Computed values

TPSS gives Fr4K2I3Cl3 (space group P-3m1, trigonal) (remark: doubtful: it includes the strain energy of another functional's geometry) a formation energy referenced to the P-3m1 phases of Fr2KI3 and Fr2KCl3 of 14.04 meV/atom.